First-principles data

Formula  Space group  Theory  Magnetic moment per atom [μ_B/atom]
CaGaP  Cmcm  r2SCAN  0.00